Q: What does PBEsol give for Al3Zn (space group C2/m)?
A: The incompressibility is 83 GPa.